{"compound": "Ac4AsPH4Br2", "space_group": "#12", "method": "r2SCAN meta-GGA", "remark": "doubtful", "hole conductivity effective mass (directional harmonic mean) [m_0]": 0.456}
{"compound": "Rb4RhO4", "space_group": "#12", "method": "r2SCAN+rVV10", "remark": "doubtful", "hole conductivity effective mass (directional harmonic mean) [m_0]": 5.249}
{"compound": "Rb2ZnI3Cl", "space_group": "#71", "method": "EV93", "remark": "doubtful", "hole conductivity effective mass (directional harmonic mean) [m_0]": 1.883}
{"compound": "Ag2ZnI4", "space_group": "#82", "method": "r2SCAN+SOC", "hole conductivity effective mass (directional harmonic mean) [m_0]": 0.511}